Calculations on rhombohedral C<sub>4</sub>Cl<sub>3</sub>CoO<sub>4</sub>Si [R3] with PBEsol+DMFT yield a computed E<sub>g</sub> of 3.88 eV.
With HSE06, we obtain for tetragonal Ga<sub>2</sub>Al<sub>4</sub>P<sub>3</sub>Sb<sub>3</sub> [P-4m2] (P-4m2 order with 22% unlike pairs) a computed E<sub>g</sub> of 1.10 eV.
With N12, we obtain for monoclinic AlBiO<sub>3</sub> [C2/m] a CBM effective mass of 0.77 m₀.
With HSE06+BSE, we obtain for cubic CsRbCu<sub>2</sub>H<sub>4</sub> [F-43m] an index of refraction at 589 nm (excitons included) of 2.394.
With PBEsol, we obtain for orthorhombic TaTi<sub>3</sub>SiC<sub>2</sub> [Cmcm] a ΔE<sub>f</sub> of -0.84 eV per atom.
With HSE12, we obtain for MgAgP [P4/nmm] a computed E<sub>g</sub> of 0.38 eV.
With PET-MAD-S 1.6 (machine-learned potential), we obtain for monoclinic In<sub>2</sub>GaB<sub>2</sub>N<sub>5</sub> [Cm] a volume per atom of 10.1 Å^3/atom.
Calculations on rhombohedral PbB<sub>2</sub>ZrO<sub>6</sub> [R-3] with r²SCAN yield a volume per atom of 12.4 Å^3/atom.